First-principles data

The (0001) surface of Sc2Hf2Fe5Co3 (space group P-6m2) was studied in r²SCAN, where its surface energy equals 2.3 J/m2.
Within r²SCAN, LuCo3Cr4O12 (111) (space group Im-3, no. 204) (remark: may be polar) is found to have a surface energy of 1.7 J/m2.
Zr3O (11-20) (space group P63/mcm, no. 193) was studied in r²SCAN, where its surface energy equals 1.8 J/m2.
Within r²SCAN, Co2Ga3 (01-11) (space group P-3m1, no. 164) is found to have a surface energy of 1.4 J/m2.
Within r²SCAN, BaLaNbVO6 (01-18) (space group R-3, no. 148) is found to have a surface energy of 1.3 J/m2.
V8MoGe (10-2) (space group P2/m, no. 10) was studied in r²SCAN, where its surface energy equals 2.4 J/m2.
Within r²SCAN, MgBe2H6 (20-1) (space group C2/c, no. 15) is found to have a surface energy of 0.4 J/m2.
ErCrCoSi2 (100) (space group Cmme, no. 67) was studied in r²SCAN, where its surface energy equals 1.8 J/m2.
Within r²SCAN, CuAlSeS (210) (space group Pna21, no. 33) (remark: may be polar) is found to have a surface energy of 0.6 J/m2.
RbCO2N4 (11-2) (space group C2/c, no. 15) was studied in r²SCAN+rVV10, where its surface energy equals 0.2 J/m2.
Li3Be2(PO4)F4 (110) (space group I-4, no. 82) was studied in r²SCAN, where its surface energy equals 0.7 J/m2.
Within r²SCAN, the (1-10) surface of Al3BO6 (space group P-1) is found to have a surface energy of 0.7 J/m2.
Within r²SCAN, the (10-14) surface of CaBeMn3O8 (space group R-3m) (remark: may be polar) is found to have a surface energy of 0.9 J/m2.
Within r²SCAN+rVV10, the (211) surface of HgIn2SnAs4 (space group I-42m) is found to have a surface energy of 0.7 J/m2.
Within r²SCAN+rVV10, the (211) surface of Ag2CuAsS4 (space group I-42m) (remark: may be polar) is found to have a surface energy of 0.5 J/m2.
Within r²SCAN, PrMn2Si2 (105) (space group I4/mmm, no. 139) is found to have a surface energy of 1.4 J/m2.
NaNi4O8 (100) (space group C2/m, no. 12) was studied in r²SCAN, where its surface energy equals 0.6 J/m2.
Within r²SCAN+rVV10, a (10-12)-oriented surface of cuprous phosphide (Cu3P) (space group P63cm, no. 185) is found to have a surface energy of 1.2 J/m2.
Within r²SCAN+rVV10, CsRb2TlAt4 (11-20) (space group R-3m, no. 166) is found to have a surface energy of 0.2 J/m2.
Within r²SCAN, a (11-20)-oriented surface of millerite (nickel monosulfide) (space group R3m, no. 160) is found to have a surface energy of 0.7 J/m2.
Within r²SCAN, a (0001)-oriented surface of niobium sesquioxide (Nb2O3) (space group R-3c, no. 167) is found to have a surface energy of 0.8 J/m2.
The (230) surface of beta-Li3PO4 (space group Pmn21) was studied in r²SCAN, where its surface energy equals 0.6 J/m2.
Within r²SCAN+rVV10, the (114) surface of CdSnSb2 (space group I-42d) is found to have a surface energy of 0.6 J/m2.
MnCoAl (203) (space group P4mm, no. 99) was studied in r²SCAN, where its surface energy equals 2.2 J/m2.